DFT results

Crystal, Symmetry, Case, Method, Remark, Result
strontium chromium niobium oxide Sr2CrNbO6, C2/m, at p = 6 GPa, DFT (r2SCAN), not the ground state, largest spin moment on one atom 2.450 μB
SnPbSeTe, P4/nmm, -, DFT-LDA, -, formation energy -0.4 eV/atom
La2Fe2AlSiC, Cm, -, PET-OMat-S (machine-learned potential), -, formation energy -0.5 eV/atom
AsS5F, P1, -, HSE06+D3(BJ), -, formation energy -0.5 eV/atom